Within r²SCAN, wurtzite-stannite copper zinc germanium sulfide [Pmn2_1] is found to have a ρ_calc of 4.41 g/cm³, a formation energy ΔE_cp relative to the most competing phases of 6 meV per atom and an atomisation energy per atom of 3.68 eV/atom. When it is measured, the density is 4.35 g/cm³ (orthorhombic wurtz-stannite, calculated from X-ray cell). Rb2Na4O3 [P-3m1] was studied in r2SCAN+rVV10, where its ρ_calc equals 3.17 g/cm³, its formation energy ΔE_cp relative to the most competing phases equals 44 meV per atom and its atomisation energy per atom equals 2.90 eV/atom. TiHgB [P6_3/mmc] was studied in r²SCAN, where its ρ_calc equals 10.14 g/cm³, its formation energy ΔE_cp relative to the most competing phases equals 5 meV per atom, its atomisation energy per atom equals 4.37 eV/atom and its electronic density of states at the Fermi level N(E_F) equals 0.31 per eV per atom. LaTa5B4C2 [Pmmm] (no spin) was studied in GGA-PBE, where its ρ_calc equals 12.25 g/cm³, its atomisation energy per atom equals 7.71 eV/atom and its electronic density of states at the Fermi level N(E_F) equals 0.40 per eV per atom. Within GGA-PBE, tungsten dioxydiiodide (WO2I2) [C2/c] is found to have a ρ_calc of 5.77 g/cm³, a formation energy ΔE_cp relative to the most competing phases of -40 meV per atom, an atomisation energy per atom of 4.71 eV/atom and an electronic density of states at the Fermi level N(E_F) of 0.15 per eV per atom. Measurements on WO2I2 (phase not stated) find a density of 6.39 g/cm³. TaNb2O3 [P4/mmm] was studied in r²SCAN, where its ρ_calc equals 9.20 g/cm³, its formation energy ΔE_cp relative to the most competing phases equals 5 meV per atom, its atomisation energy per atom equals 7.09 eV/atom and its electronic density of states at the Fermi level N(E_F) equals 0.32 per eV per atom. WC-type zirconium monosulfide was studied in GGA-PBE, where its ρ_calc equals 5.72 g/cm³, its formation energy ΔE_cp relative to the most competing phases equals -170 meV per atom, its atomisation energy per atom equals 6.29 eV/atom and its electronic density of states at the Fermi level N(E_F) equals 0.09 per eV per atom. NaFe4S2 [P4_2/mnm] was studied in r²SCAN, where its ρ_calc equals 5.17 g/cm³, its formation energy ΔE_cp relative to the most competing phases equals 268 meV per atom, its atomisation energy per atom equals 3.95 eV/atom and its electronic density of states at the Fermi level N(E_F) equals 0.24 per eV per atom. Within r²SCAN, LaPt3Ag2 [P6/mmm] is found to have a ρ_calc of 13.40 g/cm³, an atomisation energy per atom of 5.01 eV/atom and an electronic density of states at the Fermi level N(E_F) of 0.504 per eV per atom. Within r²SCAN, LiSr2Ag [Fm-3m] is found to have a ρ_calc of 3.69 g/cm³, a formation energy ΔE_cp relative to the most competing phases of 64 meV per atom, an atomisation energy per atom of 2.09 eV/atom and an electronic density of states at the Fermi level N(E_F) of 0.99 per eV per atom. potassium ferrite (KFeO2) [Fd-3m] was studied in r2SCAN+U, where its ρ_calc equals 2.79 g/cm³ and its formation energy ΔE_cp relative to the most competing phases equals 159 meV per atom. Cs2PbF6 [P-3m1] was studied in r2SCAN+rVV10, where its ρ_calc equals 5.67 g/cm³, its formation energy ΔE_cp relative to the most competing phases equals -64 meV per atom and its atomisation energy per atom equals 3.81 eV/atom. tetragonal CsAuI3 perovskite [I4/mmm] was studied in r2SCAN+rVV10, where its ρ_calc equals 5.83 g/cm³, its formation energy ΔE_cp relative to the most competing phases equals -48 meV per atom and its atomisation energy per atom equals 2.61 eV/atom. ZrMnFe4 [F-43m] was studied in r²SCAN, where its ρ_calc equals 7.42 g/cm³, its atomisation energy per atom equals 4.71 eV/atom and its electronic density of states at the Fermi level N(E_F) equals 0.87 per eV per atom. Mn2Be17 [R-3m] was studied in r²SCAN, where its ρ_calc equals 2.72 g/cm³, its formation energy ΔE_cp relative to the most competing phases equals -10 meV per atom, its atomisation energy per atom equals 3.83 eV/atom and its electronic density of states at the Fermi level N(E_F) equals 0.12 per eV per atom. Within GGA-PBE, ScNi3B [Pm-3m] is found to have a ρ_calc of 6.41 g/cm³, a formation energy ΔE_cp relative to the most competing phases of 97 meV per atom, an atomisation energy per atom of 5.36 eV/atom and an electronic density of states at the Fermi level N(E_F) of 0.78 per eV per atom.